First-principles data

* N$_8$SiZr$_5$ (I$\bar{4}$): GGA-PBEsol volume 12.9 Å³ per atom